First-principles data

* bare Ge(100), with buckled dimers (p(2×2)), band of the Ge-N stretch of N bonded to two C and Ge (one mode per cell) at the reacting site after the step SiMe3(NMe2) → SiMe3* + NMe2*, 1.3 nm² cell: PBEsol (remark: the product may have lower forms) average interatomic distance in the bonds that stretch 1.872 Å